Ag8P in I4/mmm, neutral vacancy on the Ag sublattice (V_Ag) (next to 11 Ag and 1 P), 27-atom simulation cell, Ag-rich chemical potentials by DFT-r2SCAN -> formation energy 0.76 eV
KFeAgF6(1 0 0) in C2, t_film = 8.8 Å by DFT-PBEsol -> surface formation energy 0.30 J m⁻²
YNbIr2Sb2 in Pmn21 by rVV10 -> harmonic mean of the directional hole effective masses 0.546 m_0
Ba2ScPd4Sb3 in P-4m2, Bi substituting for Sb (5-fold site), 6.67% Bi by DFT-r2SCAN -> a 4.673 angstrom, unit-cell parameter c 11.13 angstrom, average bond length at the dopant site (5 nearest neighbors) 2.885 angstrom, relative variation of the volume per atom 0.519 %